- molybdenum monocarbide in No. 187, Ti in solid solution, rich limits from the elemental reference phases or the onset of spontaneous vacancy formation, neglecting secondary compound phases: RPBE on r2SCAN geometries (remark: not checked against measurements) equilibrium activation energy of diffusion as an interstitial, from its most stable site (Mo-rich) 8.99 eV, equilibrium activation energy of diffusion as an interstitial, from its most stable site (C-rich) 9.36 eV
- palladium silicide in No. 189, Re in solid solution, rich limits from the elemental reference phases or the onset of spontaneous vacancy formation, neglecting secondary compound phases: optB86b-vdW on r2SCAN geometries (remark: not checked against measurements; this route is in doubt) equilibrium activation energy of diffusion as an interstitial, from its most stable site (Pd-rich) 2.93 eV, equilibrium activation energy of diffusion as an interstitial, from its most stable site (Si-rich) 3.94 eV